First-principles data

r2SCAN+D3(BJ) run on LaIBr2 (space group Cmc21), +2% uniaxial strain along [100] finished: a = 4.380 Å, b = 13.38 Å, lattice parameter c = 9.534 Å, D_calc = 5.062 g/cm3, avg. NN distance r_NN = 3.093 Å, smallest first-neighbour distance of iodine = 3.313 Å
r2SCAN meta-GGA run on In4Bi (space group P-3m1, No. 164), +0.8% [1-100] uniaxial strain finished: a = 3.482 Å, lattice parameter c = 13.37 Å, D_calc = 7.961 g/cm3, avg. NN distance r_NN = 3.311 Å, smallest first-neighbour distance of indium = 3.281 Å, largest In–ligand distance in the first coordination shell = 3.482 Å
r2SCAN meta-GGA run on Cu3AsS4 (space group P-43m, No. 215), at 0.5 GPa finished: a = 5.251 Å, D_calc = 4.518 g/cm3, avg. NN distance r_NN = 2.269 Å, mean bond length between the S site and its 4 nearest neighbours = 2.274 Å; vs experiment: Cu3AsS4 (enargite, Pmn21) at ambient pressure: density 4.5 g/cm³
r2SCAN meta-GGA run on LiCa2PSe (space group P4/mmm, No. 123), (001) plane strained biaxially by -1.5% finished: a = 5.333 Å, lattice parameter c = 4.474 Å, D_calc = 2.572 g/cm3, avg. NN distance r_NN = 2.657 Å, smallest first-neighbour distance of calcium = 2.666 Å, largest Ca–ligand distance in the first coordination shell = 2.666 Å